Simulation summary

HfTi3O8 in P2 (+2% biaxial strain in the (001) plane) was studied in DFT-r2SCAN, where its d$_{max}$ from O to its first coordination shell equals 2.190 Å and its (001) out-of-plane strain equals -1.668 %.
VNbTa$_2$O$_{10}$ in #6 (at p = 3 GPa) was studied in DFT-r2SCAN, where its d$_{max}$ from O to its first coordination shell equals 2.202 Å and its relative change in volume ΔV/V$_0$ equals -1.611 %.